Computed values

When PtGeO2 (space group #129) is calculated with HSE, the calculated Eg is 0.00 eV.